Simulation summary

At the r²SCAN level, Ti2Co3NiAl10 in Amm2 shows a density of 4.608 g/cm³, a mean distance to the nearest neighbour of 2.475 Å, a lattice constant a of 5.493 Å, a lattice constant b of 5.494 Å, a lattice constant c of 14.35 Å and a mean distance from Ni to its 12 nearest neighbours of 2.561 Å.

According to HSE06, BaSr5Ti4O14 in Cmmm has a formation energy of -3.25 eV/atom.

At the r²SCAN level, the (11-20) surface of CuGePS in R3m (5.6 Å film) shows a work function of 5.41 eV.

At the PBEsol level, Lu substituting for Sc in ScNi2Cu4 in I4/mmm (1 in 4) shows a substitution energy of -0.09 eV.